{"compound": "ordered Ni2Sn0.5Si0.5O4", "space_group": "F-43m", "system": "under 2 GPa pressure", "method": "hybrid DFT (HSE06)", "net magnetic moment μ [μB/atom]": 0.57}
{"compound": "MnPdLaGe2", "space_group": "I-4m2", "system": "under 10 GPa pressure", "method": "DFT (PBEsol)", "net magnetic moment μ [μB/atom]": 0.69}
{"compound": "AlFeLa2O6", "space_group": "I4/m", "method": "HLE17", "remark": "not the ground state", "net magnetic moment μ [μB/atom]": 0.10}
{"compound": "NiMoTi2", "space_group": "Fm-3m", "system": "keeping the Ti2MoAl lattice", "method": "DFT (PBEsol)", "net magnetic moment μ [μB/atom]": 0.00}
{"compound": "FeSnF6", "space_group": "R-3", "method": "DFT (r2SCAN)", "net magnetic moment μ [μB/atom]": 0.50}
{"compound": "Zn2Ni3Ca", "space_group": "P6/mmm", "system": "keeping the CaNi3Al2 lattice", "method": "revTPSS", "net magnetic moment μ [μB/atom]": 0.00}
{"compound": "PtMn", "space_group": "P4/mmm", "system": "+1.6% uniaxial strain along [001], other dimensions held", "method": "rev-vdW-DF2", "net magnetic moment μ [μB/atom]": 0.00}
{"compound": "Bi2Co2VTi", "space_group": "P-4m2", "system": "keeping the TiVCo2Sb2 lattice", "method": "MS0", "net magnetic moment μ [μB/atom]": 0.17}
{"compound": "AlCu2Mn Heusler alloy", "space_group": "Fm-3m", "method": "AM05", "net magnetic moment μ [μB/atom]": 0.87, "experiment": "saturation moment per atom 1.02 μB (printed as average moment per Mn atom)"}
{"compound": "FePt2Ni", "space_group": "P4/mmm", "method": "SCAN", "net magnetic moment μ [μB/atom]": 1.30}
{"compound": "CrIr3", "space_group": "Pm-3m", "method": "optB88-vdW", "net magnetic moment μ [μB/atom]": 0.30}
{"compound": "Mn2Ge", "space_group": "P63/mmc", "system": "+1% (0001) biaxial strain", "method": "DFT (PBEsol)", "net magnetic moment μ [μB/atom]": 1.39}